Simulation summary

We ran r²SCAN on InGaZnO$_4$ (space group R3m) doped with 3.1×10²¹ cm⁻³ I on 6.25% of the O sites (crystal with Ga and Zn in separate layers, periodic array of neutral dopants, site beside 1 Ga and 3 Zn, at the undoped r2SCAN lattice, no spin-orbit coupling) (remark: not checked against measurements; the structure may be peculiar to so small a cell; its carriers are neither clearly free nor bound; the valence band edge is ill-defined) and found that its centroid of the I p resonance in the valence band relative to E$_{VBM}$ is -0.11 eV, its bottom of the I p level in the valence band (above the valence band edge) is -0.49 eV, its upper edge of the I p states within the valence band, referred to the VBM is 0.09 eV, its filling of the I p level in the valence band is 100 % and its share on I of the I p level in the valence band is 30 %.